DFT results

1. rhombohedral In₄Al₃As₂Sb₅ in R3m, +3% axial strain along [0001] at fixed cross-section: HSE energy relative to the unstrained cell 8.621 meV/atom, uniaxial stress, positive in tension 2.926 GPa
2. Rb2CaThO4 in P2/m, +3.6% biaxial strain in the (010) plane, other dimensions held: PET-OMat-S (machine-learned potential) energy relative to the unstrained cell 20.05 meV/atom, mean in-plane stress, positive in tension 4.328 GPa
3. orthorhombic Ta₂O₅ in Cmmm, (001)-plane biaxial strain: -1%: r²SCAN energy relative to the unstrained cell 5.412 meV/atom, mean in-plane stress, positive in tension -6.448 GPa
4. rhombohedral Ge₅SSe₂Te₂ in R3m, (0001)-plane biaxial strain: +2%: GGA-PBEsol energy relative to the unstrained cell 6.183 meV/atom, mean in-plane stress, positive in tension 2.090 GPa
5. rutile SnO2 in P42/mnm, -2% uniaxial strain along [001]: GGA-PBEsol energy relative to the unstrained cell 4.884 meV/atom, uniaxial stress, positive in tension -6.331 GPa
6. infinite-layer SrCuO2 in P4/mmm, +2.25% uniaxial strain along [100]: PET-OMAD-S (machine-learned potential) energy relative to the unstrained cell 3.635 meV/atom, uniaxial stress, positive in tension 3.930 GPa
7. pyrite-type PbO₂, +1.5% shear deformation between [110] and [001]: r2SCAN+rVV10+SOC energy relative to the unstrained cell 0.684 meV/atom, shear stress 1.151 GPa
8. trigonal GeSiC in P3m1, -3% uniaxial strain parallel to [0001]: MACE-MPA-0 (machine-learned potential) energy relative to the unstrained cell 5.578 meV/atom, uniaxial stress, positive in tension -4.240 GPa
9. orthorhombic Ca₃GeO in Imma, (001)-plane biaxial strain: +0.75%: r2SCAN+D3(BJ) energy relative to the unstrained cell 1.082 meV/atom, mean in-plane stress, positive in tension 1.112 GPa
10. triclinic BaAl₂SiSe₆ in P1, (010)-plane biaxial strain: +2.4%: r²SCAN energy relative to the unstrained cell 5.214 meV/atom, mean in-plane stress, positive in tension 1.240 GPa
11. WOCl4 in I4, -0.5% biaxial strain in the (001) plane: rVV10 energy relative to the unstrained cell 0.114 meV/atom, mean in-plane stress, positive in tension -0.155 GPa
12. rhombohedral AcRhH₆ in R3̄m, (0001)-plane biaxial strain: -3%, cell clamped out of plane: r2SCAN+D3(BJ)-ATM+SOC energy relative to the unstrained cell 10.57 meV/atom, mean in-plane stress, positive in tension -6.046 GPa
13. trigonal CsK₂ScP₂O₈ in P3̄m1, +1.2% uniaxial strain parallel to [112̄0]: r²SCAN energy relative to the unstrained cell 0.880 meV/atom, uniaxial stress, positive in tension 1.601 GPa
14. monoclinic Cs₂Al₂P₂S in C2/m, (001)-plane biaxial strain: -2%: PET-OMat-S (machine-learned potential) energy relative to the unstrained cell 5.357 meV/atom, mean in-plane stress, positive in tension -1.556 GPa
15. monoclinic Cd₂HfO₄ in C2/m, (001)-plane biaxial strain: +0.75%: r2SCAN+rVV10 energy relative to the unstrained cell 0.711 meV/atom, mean in-plane stress, positive in tension 1.129 GPa
16. Cd5STe4 in R3m, +1.6% uniaxial strain along [1-100]: GGA-PBEsol energy relative to the unstrained cell 1.044 meV/atom, uniaxial stress, positive in tension 0.657 GPa
17. monoclinic Ge₃Si₆C in Cm, +3% uniaxial strain parallel to [001]: GFN1-xTB (tight binding) energy relative to the unstrained cell 8.106 meV/atom, uniaxial stress, positive in tension 4.205 GPa
18. tetragonal Cs₂SeF₂Cl₄ in I4/mmm, +2.25% axial strain along [110] at fixed cross-section: DFT-LDA energy relative to the unstrained cell 1.431 meV/atom, uniaxial stress, positive in tension 0.799 GPa
19. rhombohedral B₅Bi₂As₂Sb in R3m, (0001)-plane biaxial strain: +2%, cell clamped out of plane: MACE-MPA-0 (machine-learned potential) energy relative to the unstrained cell 9.676 meV/atom, mean in-plane stress, positive in tension 4.237 GPa
20. trigonal Ca₃Cd₂Cu₂As₄ in P3̄m1, (112̄0)-plane biaxial strain: -1.5%: GGA-PBEsol energy relative to the unstrained cell 3.787 meV/atom, mean in-plane stress, positive in tension -1.972 GPa
21. cubic spinel CdIn₂O₄, (110)-plane biaxial strain: -1%: vdW-DF-cx energy relative to the unstrained cell 1.746 meV/atom, mean in-plane stress, positive in tension -1.960 GPa
22. tetragonal Mo₂RuRh₃Si₂ in I4mm, -2.4% uniaxial strain parallel to [110]: MACE-MPA-0 (machine-learned potential) energy relative to the unstrained cell 9.680 meV/atom, uniaxial stress, positive in tension -9.807 GPa
23. trigonal AlSiCN in P3m1, (112̄0)-plane biaxial strain: +1.5%: PBEsol+D3(BJ) energy relative to the unstrained cell 6.828 meV/atom, mean in-plane stress, positive in tension 6.932 GPa
24. rock-salt PbSe in Fm3̄m, +5.4% shear deformation between [001] and [110]: SCAN energy relative to the unstrained cell 4.892 meV/atom, shear stress 0.990 GPa